r²SCAN on r²SCAN+rVV10 geometries gives a Ru atom (in C5H5Ru; bonded to 5 C, and to 3 Rh of the surface) of reacted RuCp2 (split into C5H5Ru (on Rh) and C5H5 (on Rh)) on bare Rh(111) (coverage 1.01 per nm²) (remark: other products may be lower) a ground-state q_Bader(Ru) of 0.37 e, a Bader charge on Ru in the core-hole state, including the charge of the hole of 0.06 e and a core-hole-induced increase in the adsorbate's Bader electron count (overestimates CT) of 1.18.